Q: What does r²SCAN with HSE06's shift give for amorphous silicon-carbon-hydrogen (15 at.% Si, 35 at.% C and 50 at.% H, 1.864 g/cm3) (remark: a learned potential made the glass; this method failed a lab check: refractive index)?
A: The refractive index at 633 nm is 2.011.

Task: estimate the r2SCAN meta-GGA result for amorphous Hf73Si11Ti11Ta5 oxide (remark: a learned potential made the glass).
Answer: zero-frequency dielectric constant 16.4

Task: estimate the r²SCAN with HSE06's shift result for amorphous aluminum silicon yttrium boron oxynitride (Si/(Al+Si+Y+B) = 0.38, Y/(Al+Si+Y+B) = 0.12, B/(Al+Si+Y+B) = 0.05, N/(N+O) = 0.15) (remark: a learned potential made the glass).
Answer: calculated Tauc optical gap 5.52 eV and refractive index at 633 nm 1.714

Q: What does r2SCAN meta-GGA give for amorphous C40Si40N20 at 2.852 g/cm³ (remark: a learned potential made the glass)?
A: The zero-frequency dielectric constant is 11.2.

Task: estimate the r²SCAN+rVV10 result for amorphous Zr0.5Ti0.3La0.2O1.9 (remark: a learned potential made the glass).
Answer: density (d) 5.304 g/cm³, elastic modulus 112 GPa, mean cation coordination number 6.39, mean bond length 2.176 angstrom and ΔE_form -3.60 eV atom⁻¹

Q: What does r2SCAN meta-GGA give for amorphous Zn44Ga27W20Si9 oxide (remark: a learned potential made the glass)?
A: The zero-frequency dielectric constant is 11.0.

Q: What does r²SCAN+rVV10 give for amorphous Zn0.45Ge0.3W0.14In0.11O1.64 (remark: a learned potential made the glass)?
A: The density (d) is 5.641 g/cm³, the elastic modulus is 70.6 GPa, the mean cation coordination number is 4.60, the mean bond length is 1.935 angstrom and the ΔE_form is -1.80 eV atom⁻¹.

Task: estimate the r2SCAN meta-GGA result for amorphous Si0.41La0.3Al0.29O1.7 (remark: a learned potential made the glass).
Answer: energy of formation per atom -3.248 eV atom⁻¹

Q: What does r²SCAN with HSE06's shift give for amorphous As0.22Te0.49S0.29 (remark: a learned potential made the glass)?
A: The refractive index at 1550 nm is 3.801.

Task: estimate the r²SCAN with HSE06's shift result for amorphous Ga0.19Te0.81 (remark: a learned potential made the glass).
Answer: refractive index at 1550 nm 4.334

Task: estimate the r²SCAN with HSE06's shift result for amorphous H43Si30N17O10 at 2.040 g/cm³ (remark: a learned potential made the glass; this method failed a lab check: refractive index).
Answer: refractive index at 633 nm 1.837

Task: estimate the r2SCAN meta-GGA result for amorphous Ge0.33Si0.17Se0.5 (remark: a learned potential made the glass).
Answer: zero-frequency dielectric constant 13.0

Task: estimate the r2SCAN meta-GGA result for amorphous silicon magnesium oxynitride (Mg/(Si+Mg) = 0.39, N/(N+O) = 0.3) (remark: a learned potential made the glass).
Answer: zero-frequency dielectric constant 7.90

Q: What does a learned potential give for amorphous Ge0.15Si0.2S0.65?
A: The mass per unit volume is 2.000 g/cm³, the atomic density is 32.24 atoms/nm³ and the average coordination number Z is 2.684.

Task: estimate the r²SCAN+rVV10 result for amorphous Si0.64Al0.31Na0.05O1.77 (remark: a learned potential made the glass).
Answer: density (d) 2.454 g/cm³, elastic modulus 78.7 GPa, mean cation coordination number 4.11, mean bond length 1.723 angstrom and ΔE_form -3.00 eV atom⁻¹

Task: estimate the r2SCAN meta-GGA result for amorphous silicon magnesium oxynitride (Mg/(Si+Mg) = 0.08, N/(N+O) = 0.17) (remark: a learned potential made the glass).
Answer: zero-frequency dielectric constant 4.93

Q: What does r²SCAN with HSE06's shift give for amorphous Si69Al17Ca14 oxide (remark: a learned potential made the glass)?
A: The calculated Tauc optical gap is 6.96 eV and the refractive index at 633 nm is 1.530.

Q: What does r2SCAN meta-GGA give for amorphous silicon aluminum oxynitride (Al/(Si+Al) = 0.1, N/(N+O) = 0.82) (remark: a learned potential made the glass)?
A: The zero-frequency dielectric constant is 8.54.

Q: What does r2SCAN meta-GGA give for amorphous Ge13Te87 (remark: a learned potential made the glass)?
A: The zero-frequency dielectric constant is 31.6.

Q: What does r2SCAN meta-GGA give for amorphous As0.05Sb0.41Se0.54 (remark: a learned potential made the glass)?
A: The zero-frequency dielectric constant is 29.5.

Q: What does r²SCAN with HSE06's shift give for amorphous Ge0.25Sb0.2Te0.16Se0.39 (remark: a learned potential made the glass)?
A: The refractive index at 1550 nm is 3.763.

Q: What does a learned potential give for amorphous Si0.46Y0.27Al0.165Ta0.105O1.83?
A: The mass per unit volume is 3.810 g/cm³, the atomic density is 72.48 atoms/nm³ and the mean cation coordination number is 4.901.

Task: estimate the r²SCAN with HSE06's shift result for amorphous silicon aluminum oxynitride (Al/(Si+Al) = 0.16, N/(N+O) = 0.59) (remark: a learned potential made the glass).
Answer: calculated Tauc optical gap 5.15 eV and refractive index at 633 nm 1.849

Task: estimate the r2SCAN meta-GGA result for amorphous Ti0.87Te0.13O2 (remark: a learned potential made the glass).
Answer: zero-frequency dielectric constant 31.1